Computed values

| compound | symmetry | case | theory | result | observed |
|---|---|---|---|---|---|
| LaIr2 | Fd-3m | - | PET-OMAD-S (machine-learned potential) | lowest optical-branch frequency at the BZ center (negative for an imaginary mode) 52.38 1/cm | - |
| tungsten(IV) selenide | - | nanosheet, strained +0.5% along both in-plane axes | r2SCAN | lowest optical-branch frequency at the BZ center (negative for an imaginary mode) 172.7 1/cm | - |
| tetragonal AuCuMn₂As₂ | P4̄m2, #115 | - | PET-OMat-S (machine-learned potential) | lowest optical-branch frequency at the BZ center (negative for an imaginary mode) 41.70 1/cm | - |
| orthorhombic Al₄PAs₂Sb | Pmm2, #25 | - | PBEsol | lowest optical-branch frequency at the BZ center (negative for an imaginary mode) 64.70 1/cm | - |
| rhombohedral ScYAl₂O₆ | R32, #155 | - | MACE-MPA-0 (machine-learned potential) | lowest optical-branch frequency at the BZ center (negative for an imaginary mode) -214.1 1/cm | - |
| monoclinic Nb₆As₅P | C2, #5 | - | PBE | lowest optical-branch frequency at the BZ center (negative for an imaginary mode) 113.6 1/cm | - |
| NbWS4 | P-6m2 | +1% biaxial strain in the (0001) plane, other dimensions held | PBE+D3(BJ) | lowest optical-branch frequency at the BZ center (negative for an imaginary mode) 26.48 1/cm | - |
| SrY2CoO5 | Immm | - | PET-OMat-S (machine-learned potential) | lowest optical-branch frequency at the BZ center (negative for an imaginary mode) -60.26 1/cm | - |
| As3Sb | Pm | at 0.5 GPa | PBEsol | lowest optical-branch frequency at the BZ center (negative for an imaginary mode) 62.68 1/cm | - |
| YNbSe4 | P-6m2 | on the lattice of ScNbSe4 | PBE+D3(BJ) | lowest optical-branch frequency at the BZ center (negative for an imaginary mode) 18.95 1/cm | - |
| 3C-carborundum | F4̄3m, #216 | +4.5% shear deformation between [001] and [110] | PBE | lowest optical-branch frequency at the BZ center (negative for an imaginary mode) 747.2 1/cm; mean clamped-ion dielectric constant 7.031; static refractive index n(0) averaged over directions 2.652 | unstrained SiC (3C, F-43m): electronic permittivity 6.52 (index squared extrapolated to zero photon energy, refractive index extrapolation); unstrained SiC (cubic, F-43m): refractive index 2.65 (at 589 nm) |
| trigonal ScInAl₂O₆ | P3̄m1, #164 | - | PBEsol | lowest optical-branch frequency at the BZ center (negative for an imaginary mode) 109.5 1/cm; mean clamped-ion dielectric constant 4.027 | - |
| monoclinic In₂GaAlSe₆ | Cm, #8 | - | MACE-MPA-0+D3(BJ) (machine-learned potential) | lowest optical-branch frequency at the BZ center (negative for an imaginary mode) 34.00 1/cm | - |
| trigonal GaB₂As₂Sb | P3m1, #156 | - | LDA | lowest optical-branch frequency at the BZ center (negative for an imaginary mode) 66.51 1/cm | - |
| ScAl3O6 | R3 | +3.6% uniaxial strain along [0001], other dimensions held | PBEsol | lowest optical-branch frequency at the BZ center (negative for an imaginary mode) 226.7 1/cm | - |
| hexagonal TaNi₆Ge₃Si₃ | P6̄m2, #187 | - | PET-OMat-S (machine-learned potential) | lowest optical-branch frequency at the BZ center (negative for an imaginary mode) -93.77 1/cm | - |
| 1T-SnSe2 | P-3m1 | +1.5% uniaxial strain along [11-20], other dimensions held | PBE+D3(BJ) | lowest optical-branch frequency at the BZ center (negative for an imaginary mode) 121.8 1/cm | - |
| Pb2CGe | Pmn21 | - | PET-OMAD-S (machine-learned potential) | lowest optical-branch frequency at the BZ center (negative for an imaginary mode) 29.71 1/cm | - |
| tetragonal nickel monoxide | P4/nmm, #129 | - | rev-vdW-DF2 | lowest optical-branch frequency at the BZ center (negative for an imaginary mode) 170.1 1/cm | - |
| hafnium(IV) selenide | - | nanosheet, uniaxial strain εyy = +2.4%, y in-plane and ⊥ shortest lattice vector | r2SCAN | lowest optical-branch frequency at the BZ center (negative for an imaginary mode) 99.57 1/cm | - |
| GaAlAsSb | R3m | +1% uniaxial strain along [0001] | PBEsol | lowest optical-branch frequency at the BZ center (negative for an imaginary mode) 54.23 1/cm | - |
| monoclinic Ge₂Sc₂SeTe₄ | Cm, #8 | - | MACE-MPA-0 (machine-learned potential) | lowest optical-branch frequency at the BZ center (negative for an imaginary mode) -64.00 1/cm | - |
| GeSSe | P3m1 | - | PBE+D3(BJ) | lowest optical-branch frequency at the BZ center (negative for an imaginary mode) 139.8 1/cm | - |
| orthorhombic MnPdPt₂Ni₄ | Pmm2, #25 | - | PET-OMat-S (machine-learned potential) | lowest optical-branch frequency at the BZ center (negative for an imaginary mode) 88.76 1/cm | - |